According to DFT-r2SCAN, UB$_{12}$ (uranium dodecaboride) (Fm-3m, cubic) has a density of 5.91 g/cm3, an energy relative to competing phases of -62 meV atom⁻¹, a cohesion energy of 6.41 eV/atom and a total density of states (TDOS) at E$_F$ of 0.24 per eV per atom. Experimentally, UB12 (Fm-3m) has a density of 5820 kg/m³ (UB12 type).